Simulation summary

We ran r2SCAN on VAsP (C2/m) and found that its perceptual lightness L* is 76, its a* coordinate in CIELAB color space is -2, its color parameter b* is -1 and its CIELAB chroma is 2.